Simulation summary

Q: What does r2SCAN+D3(BJ)-ATM give for IrO2 (P42/mnm)?
A: The N(E) within ~0.4 eV of EF is 0.462 states/eV per atom.

Q: What does optB86b-vdW give for Ga at the Si position (Ga_Si) in cubic trivanadium silicide (1 of 8 replaced)?
A: The N(E) within ~0.4 eV of EF is 1.279 states/eV per atom.

Task: estimate the DFT-PBEsol result for Cr1 Mo2 N4 Ti1 (Cm).
Answer: N(E) within ~0.4 eV of EF 0.498 states/eV per atom and maximum spin magnetic moment on a single atom 1.216 μB

Task: estimate the r2SCAN+rVV10 result for 1T-silicon ditelluride (remark: doubtful).
Answer: N(E) within ~0.4 eV of EF 0.353 states/eV per atom

Task: estimate the BEEF-vdW result for CoNb3S6 (P6322) (remark: doubtful: a missing or small moment may come from starting with too little spin, or none).
Answer: N(E) within ~0.4 eV of EF 0.516 states/eV per atom

Task: estimate the hybrid DFT (HSE06) result for La5Ni2Sb (Fmmm).
Answer: N(E) within ~0.4 eV of EF 0.892 states/eV per atom

Task: estimate the hybrid DFT (HSE06) result for neutral H at an interstitial site (H_i) in Ga3 Nb10 Sn3 (P1) (32 atoms per supercell).
Answer: N(E) within ~0.4 eV of EF 0.460 states/eV per atom

Q: What does DFT-PBEsol give for Sb at the Si position (Sb_Si) (8-fold site) in Al1 Pt4 Sc2 Si3 (P-4m2) (1 of 12 replaced)?
A: The N(E) within ~0.4 eV of EF is 0.505 states/eV per atom.

Q: What does DFT (r2SCAN) give for La3 O1 Sc1 (R-3m)?
A: The N(E) within ~0.4 eV of EF is 0.946 states/eV per atom.

Task: estimate the r2SCAN-L result for LaYPo2 (P4/mmm).
Answer: N(E) within ~0.4 eV of EF 0.762 states/eV per atom

Q: What does hybrid DFT (HSE06) give for In substituting for Ta in L12 TaRh3 (Pm-3m) (1 in 8)?
A: The N(E) within ~0.4 eV of EF is 0.391 states/eV per atom.

Task: estimate the AM05 result for Co at the Pd position (Co_Pd) in Au3 Pd1 (P6_3/mmc) (1 of 6 replaced).
Answer: N(E) within ~0.4 eV of EF 0.547 states/eV per atom, spin polarization near EF -34.18 %, M_tot per cell 2.048 μB and maximum spin magnetic moment on a single atom 1.931 μB

Q: What does hybrid DFT (HSE06) give for Zn at the Al position (Zn_Al) (next to 12 Sc) in Al3 Sc5 (C2/m) (1 of 12 replaced)?
A: The N(E) within ~0.4 eV of EF is 0.647 states/eV per atom.

Q: What does DFT (r2SCAN) give for Ge1 Ir2 Si1 Ti2 (P-6m2)?
A: The N(E) within ~0.4 eV of EF is 0.635 states/eV per atom, the GH is 86.25 GPa, the E_VRH is 228.3 GPa, the elastic stiffness constant C11 is 396.5 GPa, the elastic stiffness constant C12 is 244.5 GPa and the elastic stiffness constant C13 is 87.73 GPa.

Task: estimate the mTASK result for a neutral native Ga interstitial (Ga_i) in Au6 Ca1 Ga2 (P-31m) (27 atoms per supercell).
Answer: N(E) within ~0.4 eV of EF 0.287 states/eV per atom

Q: What does WC give for Pt substituting for Pd in PdAl2 (Fm-3m) (25% Pt) (remark: doubtful)?
A: The N(E) within ~0.4 eV of EF is 0.341 states/eV per atom.

Q: What does DFT (LDA) give for hexagonal Ni3In?
A: The N(E) within ~0.4 eV of EF is 1.358 states/eV per atom and the maximum spin magnetic moment on a single atom is 0.000 μB.

Q: What does SOGGA11 give for Cr4 Fe5 (I4/mmm)?
A: The N(E) within ~0.4 eV of EF is 1.093 states/eV per atom, the spin polarization near EF is 11.92 % and the maximum spin magnetic moment on a single atom is 2.046 μB.

Q: What does N12 give for Mg at the Zn position (Mg_Zn) (4-fold site) in Th1 Zn4 (I4/mmm) (1 of 20 replaced)?
A: The N(E) within ~0.4 eV of EF is 0.607 states/eV per atom.

Q: What does EV93 give for CsCl-type TiRu?
A: The N(E) within ~0.4 eV of EF is 0.282 states/eV per atom.

Q: What does vdW-DF-cx give for Ge2 Sb1 Se3 (P-1)?
A: The N(E) within ~0.4 eV of EF is 0.238 states/eV per atom.

Q: What does r2SCAN+D3(BJ) give for Lu at the Hf position (Lu_Hf) in Hf1 Te4 Ti1 (P2/m) (1 of 4 replaced)?
A: The N(E) within ~0.4 eV of EF is 0.278 states/eV per atom.

Q: What does PBEsol+SOC give for Sb at the Co position (Sb_Co) in C15 TaCo2 (Fd-3m) (1 of 16 replaced)?
A: The N(E) within ~0.4 eV of EF is 1.437 states/eV per atom, the M_tot per cell is 0.064 μB and the maximum spin magnetic moment on a single atom is 0.014 μB.

Q: What does rVV10 give for Hf1 N6 Nb1 Ti4 (Pm)?
A: The N(E) within ~0.4 eV of EF is 0.414 states/eV per atom.

Task: estimate the HSE12 result for a neutral Sr vacancy (V_Sr) (site 2 of 2) in Cu1 Sr1 (Pnma) (32 atoms per supercell).
Answer: N(E) within ~0.4 eV of EF 0.451 states/eV per atom

Q: What does r2SCAN+SOC give for a neutral H interstitial in LaCu5 (F-43m) (24-atom cell)?
A: The N(E) within ~0.4 eV of EF is 0.411 states/eV per atom.

Q: What does hybrid DFT (HSE06) give for neutral Pt on the La site (Pt_La) in In3 La3 Pt2 (P-62m) (24 atoms per supercell)?
A: The N(E) within ~0.4 eV of EF is 0.540 states/eV per atom.

Q: What does r2SCAN+D4 give for I at the Se position (I_Se) in Bi1 La3 Se2 (P-3m1) (1 of 8 replaced)?
A: The N(E) within ~0.4 eV of EF is 0.510 states/eV per atom.

Task: estimate the HSE06+D3(BJ) result for Ga at the Ti position (Ga_Ti) in 1T-titanium ditelluride (1 of 9 replaced).
Answer: N(E) within ~0.4 eV of EF 0.300 states/eV per atom

Task: estimate the r2SCAN+D3(BJ) result for Li substituting for Ru in L12 NbRu3 (Pm-3m) (1 in 24).
Answer: N(E) within ~0.4 eV of EF 0.995 states/eV per atom

Task: estimate the BEEF-vdW result for Nb substituting for Si in A15 Mo3Si (Pm-3n) (1 in 8).
Answer: N(E) within ~0.4 eV of EF 0.568 states/eV per atom

Q: What does r2SCAN+SOC give for Zn substituting for Ga in LaPd2Ga (R-3m) (1 in 8)?
A: The N(E) within ~0.4 eV of EF is 0.519 states/eV per atom.